Relaxed structures from a DFT study of the reaction O-SnCl3* + H2O → O-SnCl2(OH)* + HCl (co-reactant's ligand exchange; following O-H* + SnCl4 → O-SnCl3* + HCl; the grafted Sn is bonded to one O and one OH of the surface) on hydroxylated bixbyite In2O3(111), with 3.4 bridging OH per nm²

They can include metastable forms and reference structures, such as a clean host or a free molecule. Learned potentials proposed many of the starting structures, and made any amorphous part.

A slab (Cl3H11In48O78Sn), relaxed in r2SCAN+rVV10 with the first 49 atoms held:
141
Lattice="14.3236 0 0 -7.1618 12.4046 0 0 0 25" pbc="T T F"
H 4.276 0.312 6.001
H 11.913 3.546 6
H 5.291 8.563 6
H 0.086 6.326 6.257
H -1.729 9.163 6.256
H 1.632 9.319 6.257
O 4.125 0.157 6.938
O 12.12 3.493 6.937
O 5.232 8.755 6.94
O -0.043 6.332 7.211
O 1.694 9.202 7.211
O -1.659 9.272 7.21
O 3.449 5.996 7.622
O -3.697 6.417 7.621
O 0.241 12.394 7.621
O 8.838 3.029 7.812
O 5.363 3.233 7.812
O 7.277 6.14 7.812
O 10.528 0.131 7.859
O 2.008 3.218 7.858
O 8.942 9.053 7.859
In -1.904 5.331 8.169
In 3.492 8.091 8.17
In -1.595 11.385 8.169
In 3.666 1.933 8.328
In 7.031 1.986 8.265
In 10.812 2.209 8.328
In 9.084 5.096 8.264
In 5.364 5.319 8.264
In 7 8.26 8.328
In -0.003 8.269 8.389
In 1.7 5.216 8.525
In -3.497 8.32 8.525
In 1.79 11.269 8.525
In 0.347 2.245 8.673
In -5.394 10.978 8.673
In 5.04 11.583 8.672
O 1.87 0.644 8.817
O 12.826 1.298 8.816
O 6.782 10.46 8.818
O -0.257 4.351 9.133
O 3.517 10.007 9.134
O -3.268 10.448 9.133
O 5.279 0.783 9.196
O 11.002 4.181 9.196
O 5.197 7.437 9.195
O -1.653 7.294 9.305
O 1.667 7.327 9.305
O -0.021 10.185 9.306
O 7.324 2.227 10.339
O 5.45 4.94 10.328
O 8.725 5.186 10.341
O 3.475 2.356 10.519
O 7.453 8.205 10.523
O 10.543 1.829 10.552
O 1.943 4.89 10.683
O -3.899 8.276 10.693
O 1.955 11.653 10.712
O 0.301 2.029 10.836
O -5.553 11.14 10.837
O 5.258 11.647 10.84
In 12.553 1.351 11.147
In 2.056 0.872 11.165
In 5.384 1.313 11.186
In 10.499 4.031 11.215
In 5.569 7.07 11.209
In 6.891 10.179 11.161
In 0.005 4.148 11.306
In -3.579 10.335 11.316
In 3.576 10.336 11.314
In 7.161 4.117 11.369
In 0.263 10.483 11.437
In 8.767 1.185 11.535
In 3.812 4.231 11.466
In 1.782 6.931 11.453
In 8.907 6.978 11.47
In -2.061 7.387 11.461
O -0.29 6.26 11.769
O 1.861 9.041 11.78
O -1.588 9.539 11.794
O -1.921 3.392 11.926
O 5.184 9.04 11.941
O -3.263 12.391 11.952
O 6.849 0.052 12.081
O 10.837 5.915 12.134
O 3.76 6.436 12.125
O 5.592 3.043 12.384
O 8.883 3.248 12.397
O 7.001 6.017 12.372
O 12.691 0.944 13.267
O 1.643 0.995 13.292
O 7.209 10.466 13.27
O 0.281 3.969 13.473
O 3.308 4.092 13.464
O 9.031 7.477 13.469
O -3.88 10.184 13.468
O 3.587 10.679 13.488
O 9.039 0.716 13.652
O 1.487 7.001 13.794
O -1.859 7.621 13.79
In 2.098 9.092 13.943
O 0.37 10.267 13.934
In -0.338 6.042 13.959
In -1.794 9.675 13.976
In -1.652 3.078 14.094
In 5.379 9.436 14.111
In -3.74 12.342 14.121
In 7.093 0.09 14.198
In -7.139 12.382 14.206
In 3.493 6.078 14.335
In 10.654 6.343 14.339
In 10.953 0.21 14.384
In 1.878 2.943 14.483
In 8.94 2.957 14.49
In 5.182 3.205 14.454
In 7.278 6.293 14.451
In 8.75 9.295 14.474
O -1.993 5.072 14.773
O 3.783 8.167 14.757
O -1.861 11.609 14.787
O 6.999 2.14 14.88
O 10.894 2.307 14.887
O 8.944 5.044 14.884
O 5.455 5.258 14.882
O 3.661 1.847 15.026
O 6.91 8.291 15.011
O 0.014 1.951 15.366
O -5.458 11.407 15.353
O 5.584 11.407 15.352
O 2.166 4.81 15.681
O -4.081 8.139 15.678
H -0.189 1.907 16.313
H -5.575 11.447 16.316
O 3.275 12.09 16.465
H 2.262 4.819 16.638
H -4.17 8.044 16.632
H 2.568 11.491 16.726
Sn 5.116 11.468 17.284
Cl 7.265 10.656 18
Cl 12.622 1.228 18.129
Cl 3.913 9.815 18.42

A slab (Cl3H11In48O78Sn), relaxed in r2SCAN+rVV10 with the first 49 atoms held:
141
Lattice="14.3236 0 0 -7.1618 12.4046 0 0 0 25" pbc="T T F"
H 4.276 0.312 6.001
H 11.913 3.546 6
H 5.291 8.563 6
H 0.086 6.326 6.257
H -1.729 9.163 6.256
H 1.632 9.319 6.257
O 4.125 0.157 6.938
O 12.12 3.493 6.937
O 5.232 8.755 6.94
O -0.043 6.332 7.211
O 1.694 9.202 7.21
O -1.659 9.272 7.21
O 3.449 5.996 7.622
O -3.696 6.416 7.621
O 0.241 12.394 7.621
O 8.838 3.029 7.812
O 5.363 3.233 7.812
O 7.277 6.14 7.812
O 10.528 0.13 7.859
O 2.008 3.218 7.858
O 8.942 9.052 7.859
In -1.904 5.331 8.169
In 3.492 8.091 8.17
In -1.595 11.385 8.169
In 3.666 1.933 8.328
In 7.031 1.986 8.265
In 10.812 2.209 8.328
In 9.084 5.096 8.264
In 5.364 5.319 8.264
In 7 8.26 8.328
In -0.003 8.269 8.389
In 1.7 5.216 8.525
In -3.497 8.32 8.525
In 1.79 11.269 8.525
In 0.347 2.245 8.673
In -5.394 10.978 8.673
In 5.04 11.583 8.672
O 1.87 0.644 8.817
O 12.826 1.298 8.816
O 6.782 10.46 8.818
O -0.257 4.351 9.133
O 3.517 10.007 9.134
O -3.268 10.448 9.133
O 5.279 0.783 9.196
O 11.002 4.181 9.196
O 5.198 7.437 9.195
O -1.653 7.294 9.305
O 1.667 7.327 9.305
O -0.021 10.185 9.306
O 7.323 2.228 10.337
O 5.448 4.94 10.327
O 8.726 5.187 10.339
O 3.475 2.355 10.52
O 7.452 8.205 10.522
O 10.543 1.83 10.552
O 1.941 4.889 10.684
O -3.899 8.275 10.692
O 1.957 11.651 10.712
O 0.3 2.029 10.837
O -5.553 11.141 10.836
O 5.258 11.649 10.843
In 12.553 1.353 11.146
In 2.056 0.872 11.166
In 5.385 1.312 11.187
In 10.501 4.033 11.213
In 5.567 7.07 11.209
In 6.891 10.179 11.16
In 0.004 4.148 11.308
In -3.578 10.335 11.315
In 3.576 10.333 11.315
In 7.159 4.119 11.364
In 0.265 10.481 11.442
In 8.764 1.184 11.53
In 3.811 4.231 11.466
In 1.783 6.931 11.455
In 8.907 6.979 11.469
In -2.06 7.387 11.461
O -0.289 6.259 11.771
O 1.868 9.039 11.784
O -1.589 9.538 11.789
O -1.923 3.391 11.931
O 5.185 9.04 11.942
O -3.264 12.391 11.952
O 6.853 0.056 12.083
O 10.838 5.916 12.134
O 3.76 6.431 12.124
O 5.593 3.043 12.384
O 8.882 3.252 12.388
O 7 6.018 12.371
O 1.641 0.995 13.293
O 12.694 0.951 13.274
O 7.212 10.463 13.266
O 0.277 3.967 13.478
O 3.306 4.088 13.464
O 9.032 7.478 13.467
O -3.877 10.183 13.466
O 3.588 10.679 13.493
O 9.048 0.724 13.646
O 1.486 7.002 13.797
O -1.858 7.622 13.788
O 0.369 10.266 13.904
In -0.338 6.043 13.961
In 2.099 9.096 13.953
In -1.792 9.675 13.971
In -1.657 3.083 14.101
In 5.382 9.428 14.114
In -3.736 12.341 14.121
In 7.107 0.082 14.203
In -7.136 12.375 14.206
In 3.491 6.073 14.335
In 10.654 6.347 14.338
In 10.963 0.212 14.366
In 7.276 6.293 14.45
In 1.876 2.939 14.484
In 8.933 2.968 14.473
In 5.183 3.201 14.454
In 8.753 9.294 14.472
O 3.786 8.159 14.747
O -1.994 5.075 14.778
O -1.855 11.609 14.783
O 7.004 2.136 14.883
O 10.884 2.32 14.908
O 8.943 5.048 14.883
O 5.456 5.254 14.88
O 3.662 1.845 15.027
O 6.915 8.289 15.016
O -5.454 11.405 15.348
O 5.59 11.372 15.347
O 0.01 1.943 15.376
O 2.165 4.804 15.681
O -4.079 8.138 15.677
H -0.176 1.913 16.327
H -5.577 11.448 16.311
O 3.315 12.198 16.463
H 2.26 4.816 16.638
H -4.164 8.047 16.63
H 10.263 0.64 16.877
Sn 5.138 11.488 17.277
Cl 7.32 10.776 18.016
Cl 12.583 1.242 18.213
Cl 3.998 9.755 18.31

A slab (Cl3H13In48O79Sn), relaxed in r2SCAN+rVV10 with the first 49 atoms held:
144
Lattice="14.3236 0 0 -7.1618 12.4046 0 0 0 27.5" pbc="T T F"
H 4.276 0.312 6.001
H 11.913 3.546 6
H 5.291 8.563 6
H 0.086 6.326 6.257
H -1.729 9.163 6.256
H 1.632 9.319 6.257
O 4.125 0.157 6.938
O 12.12 3.493 6.937
O 5.232 8.755 6.94
O -0.043 6.332 7.211
O 1.694 9.202 7.21
O -1.659 9.272 7.21
O 3.449 5.996 7.621
O -3.697 6.417 7.621
O 0.241 12.394 7.621
O 8.838 3.029 7.812
O 5.363 3.233 7.812
O 7.277 6.14 7.812
O 10.528 0.131 7.859
O 2.008 3.218 7.858
O 8.942 9.053 7.859
In -1.904 5.331 8.169
In 3.492 8.091 8.17
In -1.595 11.385 8.169
In 3.666 1.933 8.328
In 7.031 1.986 8.265
In 10.812 2.209 8.328
In 9.084 5.096 8.264
In 5.364 5.319 8.264
In 7 8.26 8.328
In -0.003 8.269 8.389
In 1.7 5.216 8.525
In -3.497 8.32 8.525
In 1.79 11.269 8.525
In 0.347 2.245 8.673
In -5.394 10.978 8.673
In 5.04 11.583 8.672
O 1.87 0.644 8.817
O 12.826 1.298 8.816
O 6.782 10.46 8.818
O -0.257 4.351 9.133
O 3.517 10.007 9.134
O -3.268 10.448 9.133
O 5.279 0.783 9.196
O 11.002 4.181 9.196
O 5.197 7.437 9.195
O -1.653 7.294 9.305
O 1.667 7.327 9.305
O -0.021 10.185 9.306
O 7.327 2.223 10.338
O 5.452 4.942 10.325
O 8.725 5.188 10.338
O 3.48 2.351 10.519
O 7.449 8.208 10.525
O 10.542 1.83 10.554
O 1.946 4.886 10.682
O -3.907 8.271 10.687
O 1.955 11.649 10.714
O 0.303 2.031 10.837
O -5.56 11.142 10.838
O 5.254 11.65 10.846
In 12.555 1.359 11.133
In 2.062 0.873 11.162
In 5.401 1.297 11.196
In 10.5 4.034 11.211
In 5.568 7.069 11.208
In 6.887 10.181 11.162
In 0.008 4.15 11.306
In -3.586 10.331 11.31
In 3.573 10.329 11.31
In 7.16 4.116 11.36
In 1.789 6.927 11.449
In 8.76 1.18 11.541
In 3.817 4.224 11.463
In 8.904 6.978 11.467
In -2.063 7.388 11.456
In 0.262 10.485 11.461
O -0.288 6.26 11.768
O 1.884 9.029 11.77
O -1.603 9.536 11.774
O -1.921 3.396 11.93
O 5.184 9.041 11.945
O -3.262 12.385 11.946
O 6.866 0.064 12.13
O 10.838 5.916 12.134
O 3.765 6.428 12.125
O 5.592 3.045 12.374
O 8.885 3.26 12.388
O 7.001 6.015 12.37
O 1.653 0.994 13.294
O 12.714 0.965 13.261
O 7.197 10.47 13.278
O 0.285 3.97 13.477
O 3.314 4.086 13.462
O 9.028 7.478 13.466
O -3.894 10.183 13.461
O 3.587 10.676 13.503
O 9.081 0.743 13.641
O 1.492 6.989 13.794
O -1.864 7.622 13.784
O 0.359 10.231 13.826
In 2.091 9.08 13.94
In -0.339 6.05 13.955
In -1.799 9.678 13.957
In -1.645 3.097 14.096
In 5.375 9.423 14.115
In -3.721 12.34 14.115
In -7.124 12.383 14.204
In 7.159 0.048 14.294
In 10.99 0.223 14.315
In 3.497 6.069 14.331
In 10.655 6.349 14.334
In 5.198 3.199 14.446
In 7.279 6.291 14.447
In 1.888 2.94 14.481
In 8.938 2.97 14.468
In 8.749 9.294 14.471
O -1.988 5.082 14.782
O 3.779 8.159 14.75
O -1.863 11.594 14.787
O 7.013 2.158 14.886
O 10.905 2.333 14.932
O 8.952 5.051 14.889
O 5.459 5.257 14.883
O 3.672 1.845 15.03
O 6.911 8.29 15.015
O 0.02 1.947 15.372
O -5.463 11.406 15.362
O 5.564 11.417 15.355
O 2.173 4.799 15.686
O -4.087 8.14 15.68
H -0.155 1.921 16.325
H -5.566 11.445 16.325
O 0.801 11.901 16.357
O 10.542 0.098 16.529
H 2.285 4.799 16.641
H -4.183 8.038 16.631
H 1.748 12.123 16.559
H 10.637 1.061 16.651
H 0.259 12.278 17.058
Sn 5.148 11.557 17.285
Cl 7.222 10.609 18.022
Cl 3.763 9.946 18.219
Cl 12.796 1.258 18.261

A slab (Cl3H13In48O79Sn), relaxed in r2SCAN+rVV10 with the first 49 atoms held:
144
Lattice="14.3236 0 0 -7.1618 12.4046 0 0 0 27.5" pbc="T T F"
H 4.276 0.312 6.001
H 11.913 3.546 6
H 5.291 8.563 6
H 0.086 6.326 6.257
H -1.729 9.163 6.256
H 1.632 9.319 6.257
O 4.125 0.157 6.938
O 12.12 3.493 6.937
O 5.232 8.755 6.94
O -0.043 6.332 7.211
O 1.694 9.202 7.21
O -1.659 9.272 7.21
O 3.449 5.996 7.621
O -3.697 6.417 7.621
O 0.241 12.394 7.621
O 8.838 3.029 7.812
O 5.363 3.233 7.812
O 7.277 6.14 7.812
O 10.528 0.131 7.859
O 2.008 3.218 7.858
O 8.942 9.053 7.859
In -1.904 5.331 8.169
In 3.492 8.091 8.17
In -1.595 11.385 8.169
In 3.666 1.933 8.328
In 7.031 1.986 8.265
In 10.812 2.209 8.328
In 9.084 5.096 8.264
In 5.364 5.319 8.264
In 7 8.26 8.328
In -0.003 8.269 8.389
In 1.7 5.216 8.525
In -3.497 8.32 8.525
In 1.79 11.269 8.525
In 0.347 2.245 8.673
In -5.394 10.978 8.673
In 5.04 11.583 8.672
O 1.87 0.644 8.817
O 12.826 1.298 8.816
O 6.782 10.46 8.818
O -0.257 4.351 9.133
O 3.517 10.007 9.134
O -3.268 10.448 9.133
O 5.279 0.783 9.196
O 11.002 4.181 9.196
O 5.197 7.437 9.195
O -1.653 7.294 9.305
O 1.667 7.327 9.305
O -0.021 10.185 9.306
O 7.321 2.223 10.341
O 5.448 4.939 10.328
O 8.724 5.187 10.338
O 3.48 2.354 10.523
O 7.453 8.206 10.521
O 10.541 1.831 10.556
O 1.943 4.889 10.684
O -3.9 8.273 10.689
O 1.95 11.653 10.709
O 0.301 2.029 10.838
O -5.555 11.143 10.835
O 5.258 11.65 10.839
In 12.552 1.352 11.149
In 2.057 0.874 11.168
In 5.392 1.304 11.194
In 10.502 4.032 11.212
In 5.568 7.072 11.209
In 6.89 10.181 11.16
In 0.006 4.147 11.308
In -3.582 10.334 11.311
In 3.575 10.333 11.309
In 7.159 4.12 11.363
In 0.261 10.477 11.44
In 8.761 1.183 11.538
In 3.812 4.23 11.466
In 1.784 6.933 11.455
In 8.906 6.979 11.468
In -2.061 7.385 11.458
O -0.288 6.258 11.771
O 1.866 9.039 11.781
O -1.594 9.536 11.787
O -1.92 3.392 11.93
O 5.188 9.04 11.94
O -3.264 12.39 11.952
O 6.853 0.047 12.109
O 10.836 5.916 12.133
O 3.76 6.434 12.125
O 5.602 3.039 12.391
O 8.88 3.261 12.389
O 7.001 6.018 12.371
O 12.696 0.95 13.275
O 1.646 0.998 13.3
O 7.207 10.473 13.267
O 0.283 3.966 13.478
O 3.31 4.092 13.466
O 9.031 7.484 13.466
O -3.888 10.184 13.457
O 3.587 10.687 13.464
O 9.039 0.751 13.647
O 1.491 7.004 13.799
O -1.86 7.616 13.783
O 0.359 10.235 13.907
In -0.333 6.042 13.959
In 2.108 9.104 13.953
In -1.813 9.667 13.968
In -1.651 3.08 14.1
In 5.379 9.446 14.111
In -3.733 12.343 14.118
In 7.151 0.01 14.24
In -7.138 12.381 14.218
In 3.491 6.086 14.334
In -3.666 6.352 14.335
In 10.95 0.215 14.367
In 7.277 6.305 14.448
In 1.883 2.939 14.488
In 8.953 2.988 14.471
In 5.181 3.226 14.45
In 8.749 9.302 14.469
O -1.99 5.075 14.774
O 3.79 8.173 14.754
O -1.868 11.595 14.797
O 7.008 2.203 14.949
O 10.892 2.314 14.899
O 8.95 5.064 14.889
O 5.452 5.277 14.882
O 3.676 1.849 15.034
O 6.913 8.302 15.016
O -5.453 11.406 15.35
O 0.017 1.949 15.38
O 5.584 11.388 15.358
O 2.175 4.805 15.683
O -4.065 8.156 15.67
H 7.281 1.228 16.274
H -0.186 1.913 16.327
H -5.595 11.451 16.31
O 3.239 11.861 16.326
O 7.58 0.299 16.538
H 2.255 4.826 16.641
H -4.157 8.058 16.623
H 2.491 12.233 16.813
H -0.326 12.301 17.002
Sn 5.066 11.476 17.28
Cl 7.294 10.89 18.022
Cl 12.365 1.279 18.086
Cl 4.025 9.859 18.585

A slab (Cl3H13In48O79Sn), relaxed in r2SCAN+rVV10 with the first 49 atoms held:
144
Lattice="14.3236 0 0 -7.1618 12.4046 0 0 0 27.5" pbc="T T F"
H 4.276 0.312 6.001
H 11.913 3.546 6
H 5.291 8.563 6
H 0.086 6.326 6.257
H -1.729 9.163 6.256
H 1.632 9.319 6.257
O 4.125 0.157 6.938
O 12.12 3.493 6.937
O 5.232 8.755 6.94
O -0.043 6.332 7.211
O 1.694 9.202 7.21
O -1.659 9.272 7.21
O 3.449 5.996 7.621
O -3.697 6.417 7.621
O 0.241 12.394 7.621
O 8.838 3.029 7.812
O 5.363 3.233 7.812
O 7.277 6.14 7.812
O 10.528 0.131 7.859
O 2.008 3.218 7.858
O 8.942 9.053 7.859
In -1.904 5.331 8.169
In 3.492 8.091 8.17
In -1.595 11.385 8.169
In 3.666 1.933 8.328
In 7.031 1.986 8.265
In 10.812 2.209 8.328
In 9.084 5.096 8.264
In 5.364 5.319 8.264
In 7 8.26 8.328
In -0.003 8.269 8.389
In 1.7 5.216 8.525
In -3.497 8.32 8.525
In 1.79 11.269 8.525
In 0.347 2.245 8.673
In -5.394 10.978 8.673
In 5.04 11.583 8.672
O 1.87 0.644 8.817
O 12.826 1.298 8.816
O 6.782 10.46 8.818
O -0.257 4.351 9.133
O 3.517 10.007 9.134
O -3.268 10.448 9.133
O 5.279 0.783 9.196
O 11.002 4.181 9.196
O 5.197 7.437 9.195
O -1.653 7.294 9.305
O 1.667 7.327 9.305
O -0.021 10.185 9.306
O 7.326 2.22 10.341
O 5.451 4.942 10.327
O 8.724 5.186 10.339
O 3.48 2.353 10.518
O 7.45 8.205 10.523
O 10.54 1.83 10.554
O 1.944 4.885 10.683
O -3.902 8.272 10.688
O 1.954 11.652 10.714
O 0.299 2.028 10.836
O -5.559 11.142 10.835
O 5.255 11.649 10.843
In 12.551 1.355 11.143
In 2.06 0.874 11.159
In 5.399 1.299 11.196
In 10.501 4.033 11.212
In 5.569 7.069 11.208
In 6.888 10.18 11.159
In 0.006 4.145 11.307
In -3.582 10.332 11.31
In 3.575 10.334 11.31
In 7.16 4.116 11.364
In 1.784 6.925 11.447
In 8.762 1.181 11.548
In 3.816 4.226 11.463
In 8.906 6.977 11.468
In -2.061 7.387 11.458
In 0.258 10.492 11.451
O -0.29 6.256 11.766
O 1.867 9.037 11.769
O -1.591 9.536 11.784
O -1.923 3.393 11.933
O 5.183 9.039 11.942
O -3.265 12.387 11.94
O 6.862 0.058 12.131
O 10.836 5.917 12.133
O 3.761 6.437 12.125
O 5.593 3.044 12.379
O 8.886 3.26 12.392
O 7.001 6.016 12.372
O 1.651 1.004 13.289
O 12.702 0.954 13.269
O 7.198 10.471 13.271
O -3.892 10.176 13.449
O 0.282 3.965 13.478
O 3.313 4.096 13.463
O 9.024 7.476 13.468
O 3.597 10.676 13.496
O 9.062 0.739 13.648
O 1.49 6.987 13.787
O -1.858 7.617 13.783
In 2.092 9.074 13.923
O 0.37 10.238 13.907
In -0.341 6.039 13.953
In -1.803 9.673 13.967
In -1.653 3.078 14.102
In 5.38 9.432 14.109
In -3.728 12.346 14.109
In -7.122 12.389 14.201
In 7.147 0.046 14.294
In 3.496 6.08 14.334
In 10.656 6.348 14.335
In 10.968 0.213 14.364
In 5.191 3.218 14.447
In 7.282 6.298 14.45
In 1.887 2.946 14.485
In 8.952 2.972 14.474
In 8.754 9.299 14.464
O -1.994 5.069 14.774
O 3.776 8.174 14.764
O -1.874 11.599 14.759
O 7.007 2.196 14.914
O 10.9 2.294 14.927
O 8.955 5.054 14.888
O 5.456 5.276 14.883
O 3.671 1.854 15.024
O 6.913 8.302 15.021
O -5.448 11.406 15.341
O 0.025 1.955 15.381
O 5.61 11.437 15.37
O 2.176 4.813 15.687
O -4.073 8.145 15.667
H -0.153 1.933 16.332
H -5.562 11.482 16.302
H 2.859 10.973 16.375
O 3.198 11.879 16.423
O 7.75 0.088 16.506
H 7.465 1.013 16.606
H 2.285 4.82 16.642
H -4.134 8.064 16.624
H 8.723 0.066 16.658
Sn 5.155 11.554 17.293
Cl 12.214 1.344 18.089
Cl 7.379 11.178 18.12
Cl 4.21 9.693 18.327

A slab (Cl2H12In48O79Sn), relaxed in r2SCAN+rVV10 with the first 49 atoms held:
142
Lattice="14.3236 0 0 -7.1618 12.4046 0 0 0 27.5" pbc="T T F"
H 4.276 0.312 6.001
H 11.913 3.546 6
H 5.291 8.563 6
H 0.086 6.326 6.257
H -1.729 9.163 6.256
H 1.632 9.319 6.257
O 4.125 0.157 6.938
O 12.12 3.493 6.937
O 5.232 8.755 6.94
O -0.043 6.332 7.211
O 1.694 9.202 7.21
O -1.659 9.272 7.21
O 3.449 5.996 7.621
O -3.697 6.417 7.621
O 0.241 12.394 7.621
O 8.838 3.029 7.812
O 5.363 3.233 7.812
O 7.277 6.14 7.812
O 10.528 0.131 7.859
O 2.008 3.218 7.858
O 8.942 9.053 7.859
In -1.904 5.331 8.169
In 3.492 8.091 8.17
In -1.595 11.385 8.169
In 3.666 1.933 8.328
In 7.031 1.986 8.265
In 10.812 2.209 8.328
In 9.084 5.096 8.264
In 5.364 5.319 8.264
In 7 8.26 8.328
In -0.003 8.269 8.389
In 1.7 5.216 8.525
In -3.497 8.32 8.525
In 1.79 11.269 8.525
In 0.347 2.245 8.673
In -5.394 10.978 8.673
In 5.04 11.583 8.672
O 1.87 0.644 8.817
O 12.826 1.298 8.816
O 6.782 10.46 8.818
O -0.257 4.351 9.133
O 3.517 10.007 9.134
O -3.268 10.448 9.133
O 5.279 0.783 9.196
O 11.002 4.181 9.196
O 5.197 7.437 9.195
O -1.653 7.294 9.305
O 1.667 7.327 9.305
O -0.021 10.185 9.306
O 7.322 2.233 10.337
O 5.448 4.94 10.33
O 8.726 5.187 10.341
O 10.542 1.832 10.548
O 3.475 2.355 10.522
O 7.453 8.206 10.522
O 1.944 4.89 10.683
O -3.899 8.276 10.692
O 1.959 11.651 10.712
O 0.298 2.029 10.836
O -5.555 11.14 10.838
O 5.257 11.646 10.84
In 12.551 1.351 11.139
In 2.053 0.873 11.169
In 5.381 1.314 11.187
In 10.502 4.036 11.212
In 5.567 7.071 11.211
In 6.89 10.178 11.169
In 0.006 4.148 11.307
In -3.579 10.336 11.314
In 3.58 10.323 11.31
In 7.16 4.121 11.37
In 0.267 10.48 11.44
In 8.763 1.187 11.521
In 3.811 4.231 11.472
In 1.782 6.931 11.456
In 8.907 6.981 11.469
In -2.059 7.389 11.46
O -0.29 6.26 11.768
O 1.866 9.037 11.783
O -1.588 9.538 11.789
O -1.924 3.389 11.933
O 5.189 9.036 11.952
O -3.265 12.391 11.954
O 6.853 0.057 12.075
O 10.838 5.919 12.133
O 3.759 6.432 12.128
O 5.597 3.041 12.39
O 8.89 3.253 12.395
O 7.001 6.018 12.374
O 12.669 0.947 13.263
O 1.635 0.996 13.294
O 7.202 10.469 13.277
O 0.286 3.975 13.467
O 3.309 4.088 13.471
O 9.029 7.475 13.47
O -3.878 10.179 13.463
O 3.587 10.67 13.474
O 9.044 0.743 13.639
O 1.486 7.006 13.798
O -1.854 7.619 13.79
O 0.37 10.274 13.904
In -0.336 6.038 13.958
In 2.1 9.099 13.955
In -1.793 9.674 13.97
In -1.645 3.069 14.095
In 5.379 9.442 14.14
In -3.746 12.339 14.122
In 7.097 0.086 14.191
In -7.148 12.385 14.218
In 10.945 0.193 14.343
In 3.491 6.076 14.337
In 10.657 6.343 14.335
In 1.872 2.941 14.495
In 8.943 2.96 14.481
In 5.182 3.201 14.458
In 7.279 6.294 14.452
In 8.754 9.296 14.471
O -1.997 5.061 14.766
O 3.784 8.164 14.76
O -1.86 11.609 14.779
O 7.007 2.133 14.893
O 8.948 5.041 14.885
O 5.459 5.255 14.883
O 3.661 1.844 15.027
O 10.899 2.296 14.982
O 6.92 8.293 15.026
O -0.005 1.959 15.348
O -5.453 11.397 15.343
O 5.579 11.396 15.372
O 2.163 4.81 15.681
O -4.073 8.134 15.672
H -0.335 1.89 16.267
H -5.588 11.513 16.301
O 3.218 11.977 16.359
H 2.235 4.825 16.64
H -4.135 8.05 16.628
H 11.725 1.833 16.76
H 9.741 0.074 16.877
O 12.414 1.441 17.333
Sn 5.145 11.871 17.268
Cl 7.4 11.661 18.088
Cl 4.223 10.556 18.947

A slab (Cl2H12In48O79Sn), relaxed in r2SCAN+rVV10 with the first 49 atoms held:
142
Lattice="14.3236 0 0 -7.1618 12.4046 0 0 0 27.5" pbc="T T F"
H 4.276 0.312 6.001
H 11.913 3.546 6
H 5.291 8.563 6
H 0.086 6.326 6.257
H -1.729 9.163 6.256
H 1.632 9.319 6.257
O 4.125 0.157 6.938
O 12.12 3.493 6.937
O 5.232 8.755 6.94
O -0.043 6.332 7.211
O 1.694 9.202 7.21
O -1.659 9.272 7.21
O 3.449 5.996 7.621
O -3.697 6.417 7.621
O 0.241 12.394 7.621
O 8.838 3.029 7.812
O 5.363 3.233 7.812
O 7.277 6.14 7.812
O 10.528 0.131 7.859
O 2.008 3.218 7.858
O 8.942 9.053 7.859
In -1.904 5.331 8.169
In 3.492 8.091 8.17
In -1.595 11.385 8.169
In 3.666 1.933 8.328
In 7.031 1.986 8.265
In 10.812 2.209 8.328
In 9.084 5.096 8.264
In 5.364 5.319 8.264
In 7 8.26 8.328
In -0.003 8.269 8.389
In 1.7 5.216 8.525
In -3.497 8.32 8.525
In 1.79 11.269 8.525
In 0.347 2.245 8.673
In -5.394 10.978 8.673
In 5.04 11.583 8.672
O 1.87 0.644 8.817
O 12.826 1.298 8.816
O 6.782 10.46 8.818
O -0.257 4.351 9.133
O 3.517 10.007 9.134
O -3.268 10.448 9.133
O 5.279 0.783 9.196
O 11.002 4.181 9.196
O 5.197 7.437 9.195
O -1.653 7.294 9.305
O 1.667 7.327 9.305
O -0.021 10.185 9.306
O 7.324 2.227 10.338
O 5.449 4.94 10.328
O 8.727 5.185 10.341
O 10.541 1.833 10.549
O 3.477 2.355 10.52
O 7.45 8.205 10.523
O 1.942 4.888 10.684
O -3.901 8.277 10.693
O 1.957 11.652 10.712
O 0.301 2.03 10.835
O -5.554 11.137 10.835
O 5.258 11.647 10.841
In 12.553 1.357 11.138
In 2.059 0.871 11.16
In 5.386 1.311 11.186
In 10.501 4.034 11.214
In 5.567 7.076 11.212
In 6.889 10.178 11.168
In 0.004 4.148 11.306
In -3.579 10.335 11.315
In 3.578 10.33 11.317
In 7.16 4.119 11.366
In 0.263 10.481 11.441
In 8.767 1.184 11.532
In 3.812 4.231 11.465
In 1.782 6.93 11.452
In 8.906 6.978 11.468
In -2.061 7.388 11.459
O -0.291 6.261 11.768
O 1.863 9.038 11.78
O -1.593 9.54 11.793
O -1.923 3.398 11.93
O -3.259 12.387 11.95
O 5.186 9.042 11.957
O 6.855 0.055 12.082
O 10.839 5.918 12.133
O 3.759 6.431 12.124
O 5.597 3.04 12.386
O 8.886 3.249 12.393
O 7.001 6.018 12.37
O 1.652 0.989 13.281
O 12.685 0.961 13.251
O 7.218 10.464 13.273
O 0.278 3.97 13.473
O 3.309 4.085 13.465
O 9.034 7.476 13.467
O -3.887 10.192 13.479
O 3.575 10.678 13.486
O 9.049 0.727 13.654
O 1.484 7.002 13.796
O -1.859 7.622 13.791
In 2.097 9.097 13.947
O 0.365 10.267 13.909
In -0.338 6.04 13.956
In -1.797 9.675 13.974
In -1.653 3.078 14.104
In 5.376 9.447 14.148
In -3.744 12.342 14.121
In 7.102 0.081 14.198
In -7.143 12.389 14.193
In 3.493 6.075 14.33
In 10.655 6.343 14.334
In 10.968 0.206 14.36
In 7.279 6.291 14.446
In 1.874 2.937 14.481
In 8.943 2.958 14.479
In 5.184 3.199 14.454
In 8.749 9.294 14.471
O 3.78 8.161 14.746
O -1.995 5.072 14.776
O -1.861 11.609 14.786
O 7.006 2.132 14.89
O 10.896 2.301 14.93
O 8.947 5.041 14.883
O 5.458 5.253 14.881
O 3.66 1.844 15.034
O 6.92 8.288 15.014
O 0.018 1.956 15.341
O 5.569 11.425 15.322
O -5.484 11.411 15.38
O 2.167 4.809 15.679
O -4.078 8.134 15.678
H -0.073 1.668 16.269
H -5.641 11.601 16.317
O 3.314 12.062 16.462
H 2.262 4.819 16.636
H -4.167 8.028 16.63
H 9.999 0.282 17.023
Sn 5.161 11.613 17.29
O 14.101 0.151 17.453
Cl 5.246 9.377 17.881
H -0.138 0.472 18.359
Cl 11.572 0.278 19.287
